Compound & Symmetry & Case & Theory & Result & measured \\
\hline
NbMo3Se8 & Pmm2 & S substituting for Se (site 3 of 4), 1 in 16 & PBE+D3(BJ) & a-axis lattice constant 3.308 angstrom; unit cell dimension b 12.55 angstrom; c lattice constant 5.733 angstrom; doped-site bond distance d_avg, averaged over the 3 nearest neighbours 2.409 angstrom; relative variation of the volume per atom -0.681 % & - \\
ThAl3 & P63/mmc & - & DFT-r2SCAN & E_form -0.4 eV/atom & formation enthalpy = -26.7 kcal/mol (298 K) \\